Computed values

| compound | space group | functional | result |
|---|---|---|---|
| Sc2TaCO2 | P63/mmc | r²SCAN | calculated density 7.50 g/cm3; atomisation energy per atom 6.71 eV per atom; total DOS at the Fermi energy 0.414 per eV per atom |
| GaBi$_{2}$TlO$_{6}$ | Pcc2, orthorhombic | r²SCAN | calculated density 8.57 g/cm3; energy relative to competing phases 46 meV per atom; atomisation energy per atom 3.97 eV per atom |
| Sn$_{4}$In$_{7}$Zn$_{4}$MoSb$_{16}$ | P-4, tetragonal | r2SCAN+rVV10 | calculated density 5.70 g/cm3; energy relative to competing phases 81 meV per atom; atomisation energy per atom 2.86 eV per atom; total DOS at the Fermi energy 0.11 per eV per atom |
| BaCo2Si2 | P21/c | r²SCAN | calculated density 5.73 g/cm3; energy relative to competing phases 49 meV per atom; atomisation energy per atom 4.55 eV per atom; total DOS at the Fermi energy 0.44 per eV per atom |